Calculated properties

crystal, symmetry, system, method, ΔEf [eV per atom]
Y3V4Ni2, "Fddd, no. 70", -, r²SCAN, 0.1
CaMg2Se3, I4/mmm, -, r2SCAN+rVV10, -1.7
Ir2MnSn, "Cmmm, no. 65", -, r²SCAN, -0.3
Sr4Ni3O9, "P321, no. 150", -, r2SCAN+U, -2.1
NbCoC, "P4/nmm, no. 129", -, r²SCAN, -0.4
SnWO3, P-1, no spin, r2SCAN+rVV10, -1.8
LaAuSe, "P6_3/mmc, no. 194", -, r2SCAN+rVV10, -1.5
GeSi2N4, P-3m1, -, r²SCAN, -0.8